First-principles data

Task: estimate the r2SCAN on HSE06 geometries result for the point defect Al_Hf in orthorhombic hafnium oxide (HfO2) in Pca21, no. 29 (charge 0, spin 1/2, about C1 symmetry, nucleus: Hf with 7 O at 2.01 to 2.36 Å, 2.36 Å from the atom with the most spin) (remark: a lower, rearranged state exists; the electron may be partly the host's own; the isotropic part lacks core polarization).
Answer: ¹⁷⁷Hf isotropic hyperfine parameter a_iso -9.51 MHz and axial part (A∥ − A_iso)/2 of the ¹⁷⁷Hf hyperfine tensor 0.09 MHz